Computed values

Q: What does PBEsol ΔSCF on r2SCAN+rVV10 geometries give for a surface Zn atom (bonded to 3 O, and to F of the adsorbate; 1.5 Å below the adsorbate-free surface's top heavy atom) beside reacted HF (split into F (on In and Zn) and H (on O)) on bare amorphous InGaZnO4 (coverage 0.86 per nm²) (remark: its lab check passed, but had no case like this; one small patch, and a learned potential made the glass; other products may be lower)?
A: The Zn 2p3/2 BE shift from the substrate signal is 0.82 eV.

Task: estimate the HSE06 result for a substitutional Ni dopant (NiSi) in silicon-I (ground-state configuration in each charge state) (remark: the spin is unsure).
Answer: ε(0/-1) − E_VBM at ΔV/V = -1.5% (hydrostatic) 0.639 eV, ε(0/-1) − E_VBM at ΔV/V = +1.5% (hydrostatic) 0.620 eV, charge transition level ε(0/-1) relative to the VBM at -2% biaxial strain in the (001) plane, most favorable defect orientation 0.732 eV, charge transition level ε(0/-1) relative to the VBM at +2% biaxial strain in the (001) plane, most favorable defect orientation 0.380 eV, (0/-1) charge transition level above the VBM at -1% strain under uniaxial stress along [110], most favorable defect orientation 0.589 eV and (0/-1) charge transition level above the VBM at +1% strain under uniaxial stress along [110], most favorable defect orientation 0.582 eV

Task: estimate the r2SCAN+rVV10 result for the reaction Si-O + H2O → Si-OH + H-O of one molecule with one Si-O bond in borophosphosilicate glass with three B and two P to 14 Si (modelled as Si28B6P4O75) (at one 1.61 Å bond picked as typical, with the attacked Si bonded to 4 O, and the leaving O to 2 Si at an angle of 144° to the bond, at the transition state) (remark: the glass is a bond-switching model).
Answer: net charge on the attacked Si by Bader partitioning 3.26 e, net atomic charge of the leaving O from Bader analysis -1.53 e, Bader charge of the oxygen from the molecule -1.39 e and Bader charge on the transferred H atom 0.64 e

Q: What does ωB97M-V//ωB97X-D3(BJ) give for the gas-phase dissociative electron attachment e⁻ + Ir(hfac)(cod) → Ir(cod)⁻ + hfac (cod: 1,5-cyclooctadiene, hfac: hexafluoroacetylacetonato) (remark: not checked against measurements)?
A: The minimum energy thermochemically required for the reaction at 0 K is 5.08 eV.

Q: What does a collision-limit estimate on ωB97M-V//PBE0-D3(BJ) give for the gas-phase reaction [Zn(NMe2)2]2 → 2 Zn(NMe2)2 (remark: not checked against measurements)?
A: The log₁₀ of the upper-bound high-pressure-limit rate coefficient in s⁻¹ at 200 °C is 2.3, the log₁₀ of the upper-bound high-pressure-limit rate coefficient in s⁻¹ at 300 °C is 5.2 and the log₁₀ of the upper-bound high-pressure-limit rate coefficient in s⁻¹ at 400 °C is 7.2.

Q: What does r2SCAN on r2SCAN+rVV10 geometries give for a C atom (in C2H5F4W; bonded to 3 H and C) of the adsorbed product of the step O-WF5* + BEt3 → O-WEtF4* + BEt2F (earlier: WF6 binds at O-H and loses F as HF) on (101) surface of α-cristobalite SiO2 with a single-silanol density of 4.9 nm⁻² (adsorbed at a surface density of 0.61 × 10¹⁴ per cm²) (remark: the product may have lower forms)?
A: The ground-state q_Bader(C) is -0.03 e, the q_Bader(C) with the core hole (hole charge included) is -1.11 e and the increase in the adsorbate's Bader electron population with the core hole (an overestimate of the charge transfer) is 0.08.

Q: What does B2GP-PLYP-D3(BJ)//ωB97X-D3(BJ) give for the gas-phase dissociative electron attachment e⁻ + Me-amd → CH3NCCH3⁻ + NMe (parent molecule: the neutral radical of the N,N'-dimethylacetamidinato ligand) (remark: not checked against measurements)?
A: The minimum energy thermochemically required for the reaction at 0 K is 2.75 eV.

Task: estimate the ωB97X-D3(BJ) result for gaseous In(NMe3) (name: (trimethylamine)indium).
Answer: indium–nitrogen distance 2.556 Å